First-principles data

crystal, space group, case, functional, "d_min(Gd–Ge), q = +1 [angstrom]", displacement of Gd from the lattice site in charge state +1 [angstrom], "d_min(Gd–Ge), q = 0 [angstrom]", displacement of Gd from the lattice site in charge state 0 [angstrom], "d_min(Gd–Si), q = -1 [angstrom]", displacement of Gd from the lattice site in charge state -1 [angstrom]
GeSi3, P-4m2, "Gd substituting for Si (Gd_{Si}), ordered alloy, 2g site coordinated by 2 Si and 2 Ge, mean distance 2.38 Å", HSE06, 2.71, 0.96, 2.71, 0.86, 2.80, 0.97